DFT results

SrCaTiSnO6 in Pmmm, at 10 GPa
functional: HSE06
theoretical smallest direct gap: 4.840 eV